{"compound": "cubic Ir1 Sn2", "space_group": "Fm-3m", "system": "Be_{Sn}, 6.25% Be doping", "method": "r2SCAN+SOC", "average DOS within approximately ±0.4 eV of the Fermi level [states/eV per atom]": 0.442}
{"compound": "monoclinic ordered PbSn3Se2.5S1.5", "space_group": "Cm", "method": "r2SCAN+rVV10", "orientationally averaged effective hole mass (harmonic average) [m_e]": 0.189, "formation energy referenced to the Pm phases of PbSn3S4 and PbSn3Se4 [meV atom⁻¹]": 6.980}
{"compound": "(100) orthorhombic In2 S1 Te2 surface", "space_group": "Imm2", "system": "4.4 Å slab", "method": "DFT-HSE06", "calculated min. direct gap [eV]": 2.525}
{"compound": "trigonal Ag1 Co1", "space_group": "P3m1", "method": "DFT-r2SCAN", "lattice parameter a [Å]": 2.713, "unit cell dimension c [Å]": 8.881}
{"compound": "orthorhombic Co2 Cu1 Nb1 Ti1", "space_group": "Pmc2_1", "method": "HSEsol", "volume per atom [Å^3/atom]": 13.0}
{"compound": "trigonal Cu3 Ge2 Sc3 Si1", "space_group": "P31m", "system": "Zn_{Cu}, 1-in-9 replacement", "method": "DFT-r2SCAN", "lattice parameter a [Å]": 6.479, "unit cell dimension c [Å]": 3.949, "mean dopant-site bond length (CN = 12) [Å]": 2.827, "volumetric strain based on volume per atom [%]": 0.622}
{"compound": "trigonal Al1 C2 Ta2 W1", "space_group": "P3m1", "system": "Hf_{Ta} (site 3 of 4), 1-in-16 replacement", "method": "N12", "remark": "doubtful: it includes the strain energy of another functional's geometry", "substitution energy E_sub [eV]": -0.27}
{"compound": "Hf1 Pt1 S6 Sn1", "system": "Bi_{Pt} in a sheet, 1-in-4 replacement", "method": "HSE12", "ionisation energy [eV]": 6.89}
{"compound": "(100) tetragonal Mg1 Na2 Se4 Sn1 surface", "space_group": "I-4", "system": "17.2 Å slab", "method": "mTASK", "ionisation energy [eV]": 6.12}
{"compound": "Mg2C3", "space_group": "C2/m", "method": "mBEEF", "volume per atom [Å^3/atom]": 10.8}
{"compound": "(110) tetragonal Al3 Co2 Nb1 surface", "space_group": "P4/mmm", "system": "4.0 Å slab", "method": "DFT-HSE06", "remark": "doubtful: it includes the strain energy of another functional's geometry", "surface formation energy [J/m²]": 2.24}
{"compound": "(101) tetragonal Co1 Ge2 surface", "space_group": "I4/mcm", "system": "7.5 Å slab", "method": "DFT-r2SCAN", "calculated bandgap energy [eV]": 0.00, "measured": "bulk Co1 Ge2 (phase not stated): band gap 0 eV (metallic, no gap)"}
{"compound": "monoclinic Na2 S1 Se1 Sr1", "space_group": "C2/m", "method": "PBEsol+D3(BJ)", "orientationally averaged effective hole mass (harmonic average) [m_e]": 0.708}
{"compound": "Rh2Pd13", "space_group": "P-1", "system": "Cu substituting for Rh, 1 in 4", "method": "DFT-HSE06", "remark": "doubtful", "net spin magnetisation per cell [μ_B]": 15.69, "max. atomic spin moment m_s [μ_B]": 1.637}
{"compound": "monoclinic Al3 In3 N5 P1", "space_group": "Cm", "system": "Ge_{Al} (site 2 of 3), 1-in-9 replacement", "method": "DFT-PBEsol", "remark": "doubtful", "net spin magnetisation per cell [μ_B]": 0.333, "max. atomic spin moment m_s [μ_B]": 0.097}
{"compound": "Li2SiO3", "space_group": "Cmc21", "system": "(110) surface, 14.0 Å film", "method": "revTPSS", "electron affinity (EA) [eV]": 1.19}
{"compound": "tetragonal Co1 Ru3 Si4 Y2", "space_group": "P-4m2", "system": "V_{Ru} (q = 0) (site 2 of 3), supercell of 30 atoms", "method": "DFT-r2SCAN", "average DOS within approximately ±0.4 eV of the Fermi level [states/eV per atom]": 0.451}
{"compound": "tetragonal Co3 Fe5 Ni1 Pt1", "space_group": "P4mm", "method": "EAM (force field)", "remark": "doubtful: it relaxed to a cell whose proportions differ from the given one's by over 8%", "G_VRH [GPa]": 68.49, "E_Hill [GPa]": 183.6, "elastic stiffness coefficient c11 [GPa]": 232.2, "elastic stiffness coefficient c12 [GPa]": 178.3, "elastic stiffness coefficient c13 [GPa]": 171.2, "elastic stiffness coefficient c33 [GPa]": 218.9}
{"compound": "(100) orthorhombic Eu1 Fe1 O3 surface", "space_group": "Pnma", "system": "8.0 Å slab", "method": "HISS", "remark": "not the ground state; doubtful: the result may owe much to the strain of another method's geometry", "magnetization M [μ_B/atom]": 1.93}
{"compound": "rhombohedral Au3 Bi3 Sn1", "space_group": "R-3", "method": "DFT-r2SCAN", "average DOS within approximately ±0.4 eV of the Fermi level [states/eV per atom]": 0.474, "elastic stiffness coefficient c11 [GPa]": 58.37, "elastic stiffness coefficient c12 [GPa]": 54.15, "elastic stiffness coefficient c13 [GPa]": 39.03, "elastic stiffness coefficient c33 [GPa]": 68.30, "elastic stiffness coefficient c44 [GPa]": 3.63}
{"compound": "Mn3Fe3Co", "space_group": "R3m", "system": "(11-20) surface, 3.6 Å film", "method": "DFT-PBEsol", "remark": "not the ground state; doubtful", "magnetization M [μ_B/atom]": 1.86}
{"compound": "Si8CGe7", "space_group": "Cm", "system": "neutral Ge-on-Si antisite (site 2 of 6), 32-atom cell", "method": "DFT-HSE06", "calculated energy separation between the highest filled and lowest empty states [eV]": 0.190, "calculated largest spacing between adjacent energy levels near the Fermi level [eV]": 0.207}
{"compound": "tetragonal Bi1 In2 P1", "space_group": "I-42d", "method": "DFT-PBEsol", "formation enthalpy [eV/atom]": -0.04}
{"compound": "tetragonal Ca1 Pb1 S2", "space_group": "P4/mmm", "method": "MACE-MPA-0 (machine-learned potential)", "G_VRH [GPa]": 27.77, "E_Hill [GPa]": 71.23, "elastic stiffness coefficient c11 [GPa]": 90.65, "elastic stiffness coefficient c12 [GPa]": 46.65, "elastic stiffness coefficient c13 [GPa]": 27.80, "elastic stiffness coefficient c33 [GPa]": 105.6}
{"compound": "NaGeSbO5", "space_group": "C2/c", "system": "S substituting for O (site 2 of 3), 1 in 20", "method": "MACE-MPA-0 (machine-learned potential)", "substitution energy E_sub [eV]": 3.13}
{"compound": "triclinic Nb1 S4 W1", "space_group": "P1", "system": "H_{i} (q = 0), 36-atom supercell, referenced to the pure elements", "method": "r2SCAN-L", "remark": "doubtful: it includes the strain energy of another functional's geometry", "ΔE_f [eV]": -0.11}
{"compound": "cubic Ca1 Co4 La1", "space_group": "F-43m", "system": "V_{Ca} (q = 0), supercell of 24 atoms", "method": "DFT-r2SCAN", "average DOS within approximately ±0.4 eV of the Fermi level [states/eV per atom]": 0.794, "spin polarization near the Fermi level [%]": -64.29, "net spin magnetisation per cell [μ_B]": 20.61, "max. atomic spin moment m_s [μ_B]": 1.895}
{"compound": "hexagonal ordered Hf0.5Ti0.5N", "space_group": "P6_3/mmc", "method": "DFT-HSE06", "average DOS within approximately ±0.4 eV of the Fermi level [states/eV per atom]": 0.060}
{"compound": "monoclinic Al3 As3 B1 P1", "space_group": "Cm", "method": "PET-MAD-S 1.6 (machine-learned potential)", "volume per atom [Å^3/atom]": 19.8}
{"compound": "tetragonal Hf1 O8 Si1 Zr2", "space_group": "I-4", "method": "N12", "formation enthalpy [eV/atom]": -3.29}
{"compound": "orthorhombic I5 In4 Tl1", "space_group": "Immm", "method": "DFT-PBEsol", "remark": "without LO-TO splitting", "highest optical phonon frequency at Γ [cm⁻¹]": 87}
{"compound": "rhombohedral Mg2 O6 Sc1 W1", "space_group": "R3", "system": "Sr_{Mg} (site 2 of 2), 1-in-8 replacement", "method": "DFT-HSE06", "remark": "doubtful: the cells may be in different spin or electronic states, so their differences needn't come from the stated change", "average DOS within approximately ±0.4 eV of the Fermi level [states/eV per atom]": 0.311}